Calculated properties

Q: What does PET-OMAD-S+D3(BJ) (machine-learned potential) give for Sb4Se3 (R-3m, no. 166)?
A: The ΔHf is -0.17 eV atom⁻¹.

Q: What does r2SCAN+D3(BJ) give for TiW2S2Se4 (P3m1)?
A: The ΔHf is -0.87 eV atom⁻¹.

Task: estimate the optPBE-vdW result for U2Ta (I4/mmm).
Answer: ΔHf 0.17 eV atom⁻¹

Q: What does r²SCAN give for BaLaFeRuO6 (P-42c, no. 112)?
A: The ΔHf is -2.41 eV atom⁻¹.

Q: What does HSE give for LuMn2Sn2 (I4/mmm, no. 139) (remark: not the ground state)?
A: The ΔHf is -0.22 eV atom⁻¹.

Task: estimate the MACE-MPA-0 (machine-learned potential) result for InGa2BP4 (P-4m2, no. 115).
Answer: ΔHf -0.15 eV atom⁻¹

Task: estimate the LDA result for V5Ge (P-62m, no. 189) (remark: doubtful: it includes the strain energy of another functional's geometry).
Answer: ΔHf 0.01 eV atom⁻¹

Task: estimate the GGA-PBEsol result for RhCo5 (P-62m, no. 189).
Answer: ΔHf 0.03 eV atom⁻¹

Q: What does HSE give for MgNb5O12 (C2, no. 5) (remark: doubtful: it includes the strain energy of another functional's geometry)?
A: The ΔHf is -2.57 eV atom⁻¹.

Q: What does r²SCAN give for BaNi2Ga5 (Immm, no. 71)?
A: The ΔHf is -0.46 eV atom⁻¹.

Task: estimate the rev-vdW-DF2 result for Ge4SiC5 (R3m).
Answer: ΔHf 0.78 eV atom⁻¹

Q: What does SevenNet-0 (machine-learned potential) give for RbNa3Ga4H4 (Pm, no. 6)?
A: The ΔHf is -0.18 eV atom⁻¹.

Task: estimate the r2SCAN-L result for Pt5AlGe (P4/mmm).
Answer: ΔHf -0.53 eV atom⁻¹

Q: What does GGA-PBEsol give for BaMgNi5P2 (P4/mmm, no. 123)?
A: The ΔHf is -0.57 eV atom⁻¹.

Task: estimate the LDA result for MgHg2ZnTe4 (P-4m2, no. 115) (remark: doubtful: it includes the strain energy of another functional's geometry).
Answer: ΔHf -0.35 eV atom⁻¹

Q: What does PET-OMat-S (machine-learned potential) give for MnIn2 (P4/mmm, no. 123)?
A: The ΔHf is 0.08 eV atom⁻¹.